First-principles data

| Compound | Case | Method | Remark | Result |
|---|---|---|---|---|
| N2H4* → NH2NH* + H* on Ru(10-15) precovered with 1.2 dmbd nm⁻² | 1.69 nm² cell, dmbd: 2,3-dimethylbutadiene | RPBE//rev-vdW-DF2 | any barrier to entering the layer is left out | transition-state energy referenced to the vapour-phase reactant -0.24 eV |
| the reaction RhCl(PF3)2* → RhCl(PF3)* + PF3* on Rh(211) precovered with 7.9 CH3 per nm² | 1.78 nm² cell | rev-vdW-DF2 | this method missed its lab check on clean surfaces' barriers; the layer rearranges into a higher form than its reference, and a lower one may exist; the search may have missed a lower arrangement of the layer; only an estimate, as no saddle converged | transition-state energy referenced to the vapour-phase reactant -0.81 eV |
| SiH2Cl2* → SiH2Cl* + Cl* on Co-precovered, Si-terminated CoSi2(111) (5.4 Co/nm²) | periodic surface cell of 1.12 square nanometres | r²SCAN+rVV10//rev-vdW-DF2 | the same calculation in rev-vdW-DF2 missed its lab check on clean surfaces' barriers; the barrier may be far too high, as the path may not begin at the reactant's lowest pose; may include the slab's own magnetism; the program warned about an electronic state | transition-state energy referenced to the vapour-phase reactant -0.59 eV |
| Co(CH2CHCH2)(CO)3* → Co(CH2CHCH2)(CO)2* + CO* on H-precovered (15.4 nm⁻²) Co/Si-terminated CoSi(100) | periodic surface cell of 1.56 square nanometres | optB88-vdW//rev-vdW-DF2 | the same calculation in rev-vdW-DF2 missed its lab check on clean surfaces' barriers | transition-state energy referenced to the vapour-phase reactant -0.47 eV |
| dissociation of adsorbed N2H4 into adsorbed NH2NH and H on N(CH3)2-precovered Mo(321) (3.6 N(CH3)2 per nm²) | periodic surface cell of 1.11 square nanometres | rev-vdW-DF2 | this method missed its lab check on clean surfaces' barriers; any barrier to entering the layer is left out | transition-state energy referenced to the vapour-phase reactant -0.71 eV |
| splitting of surface-bound Si2H6 into surface-bound SiH3SiH2 and H on the Ni/Si-terminated (111) face of NiSi already carrying 2.6 PF3 adsorbates per square nanometer | periodic surface cell of 1.16 square nanometres | RPBE//rev-vdW-DF2 | the layer rearranges into a higher form than its reference, and a lower one may exist; any barrier to entering the layer is left out | transition-state energy referenced to the vapour-phase reactant 1.19 eV |
| the reaction H2* → 2 H* on Si-terminated tetragonal WSi2(112) precovered with 12.1 O per nm² | 1.24 nm² cell | rev-vdW-DF2 | this method missed its lab check on clean surfaces' barriers; the barrier may be too high, as the path starts above the reactants' lowest state; the surface itself rearranges; the layer rearranges into a higher form than its reference, and a lower one may exist; may include a further rebuilding of the surface | transition-state energy referenced to the vapour-phase reactant 0.83 eV; transition-state energy relative to that on the clean surface, both referenced to the gas phase 0.24 eV |
| reaction Ti(CH3)Cl3* → Ti(CH2)Cl3* + H* on Al-terminated γ-TiAl(110) precovered with 8.8 CH3 per nm² | periodic surface cell of 1.37 square nanometres | RPBE//rev-vdW-DF2 | the layer has a lower arrangement that the search missed; the surface itself rearranges; the search may have missed a lower arrangement of the layer; may include a further rebuilding of the surface; the layer is metastable; any barrier to entering the layer is left out; only an estimate, as no saddle converged | transition-state energy referenced to the vapour-phase reactant 3.10 eV |